First-principles data

1. monoclinic ZrO2 [P21/c], C on O's site next to Ti on Zr's site, charge -1, spin 1/2, on the O site with 4 Zr at a mean 2.21 Å, about C1 symmetry: r²SCAN on HSE06 geometries (remark: this charge is never the stable one) net spin on all the C atoms 0.69 electrons, net spin on all the O atoms 0.21 electrons, net spin on all the Ti atoms -0.02 electrons, net spin on all the Zr atoms 0.12 electrons
2. cubic diamond (C), substitutional Pd (Pd<sub>C</sub>), defect charge 0, total spin 1, approximate point group C3v: r²SCAN on HSE06 geometries net spin on all the C atoms 1.51 electrons, net spin on all the Pd atoms 0.49 electrons
3. ferroelectric orthorhombic HfO<sub>2</sub>, C–C defect pair (C<sub>O</sub>–C<sub>O</sub>), q = +1, S = 1/2, 4-fold and 4-fold coordinated O sites with mean Hf–O distances of 2.18 and 2.18 Å, approximate C1 symmetry: HSE (remark: the electron may be partly the host's own) net spin on all the C atoms 0.55 electrons, net spin on all the Hf atoms 0.26 electrons, net spin on all the O atoms 0.19 electrons
4. 4H-SiC, Mo-on-Si substitution (Mo<sub>Si</sub>), polytype: 4H, site: Si (k), charge: +1, electron spin: 1/2, symmetry: ~Cs: r²SCAN on HSE06 geometries net spin on all the C atoms 0.09 electrons, net spin on all the Mo atoms 0.77 electrons, net spin on all the Si atoms 0.14 electrons